Calculated properties

ZrTi2CrC4 in C2/m, No. 12
functional: DFT-PBEsol
D(E) averaged from about 0.2 eV below to about 0.2 eV above EF: 0.443 states/eV per atom
spin polarization around the Fermi energy: 41.75 %
largest local spin magnetic moment μ_spin: 1.250 Bohr magnetons